crystal; system; method; remark; result
oxygen vacancy (V_O) in the vicinity of the Al2SiO5/GaN(0001) interface; 1.5 Å into a-Al2SiO5, interface 2 = N-face (000-1) GaN in contact with Al2SiO5, site bonded to 2 Al + 1 Si; HISS; "one site in one model; one charge is only metastable; the defect moves or rebonds away from this site; its rebonding leaves an atom further out short of a bond; a lower structure may be missing; the same calculation in HSE06 missed its lab check"; transition level above valence band of GaN (+2/+1) 5.01 eV
C replacing Ga near the interface between an Al2O3 overlayer and GaN(0001); in the GaN, 3.3 Å away from interface 1 with Al2O3, gallium face (0001); hybrid DFT (HSE06); "one site in one model; this method missed its lab check"; transition level above valence band of GaN (+1/-1) 3.11 eV